First-principles data

AlGaScN3 in #156, -0.75% biaxial strain in the (0001) plane
functional: TM
strain energy: 2.239 meV per atom
mean biaxial stress (tension positive): -4.636 GPa

chalcopyrite magnesium silicon nitride in #122, +4.5% uniaxial strain along [110]
functional: DFT (PBEsol)
strain energy: 10.99 meV per atom
longitudinal stress in uniaxial tension (+) or compression (−): 7.295 GPa

AlGa5N2P4 in #156, +1.6% biaxial strain in the (11-20) plane, other dimensions held
functional: DFT (PBEsol)
strain energy: 6.340 meV per atom
mean biaxial stress (tension positive): 3.601 GPa

BiTeS in C2/m, +3.6% uniaxial strain along [010], other dimensions held
functional: PET-OMAD-S (machine-learned potential)
strain energy: 6.255 meV per atom
longitudinal stress in uniaxial tension (+) or compression (−): 1.723 GPa